Calculated properties

aluminum arsenide AlAs, iridium substitutional on aluminum (Ir_{Al}), 1/27 substitution by r2SCAN+D3(BJ)-ATM -> theoretical gap between filled and empty levels 0.000 eV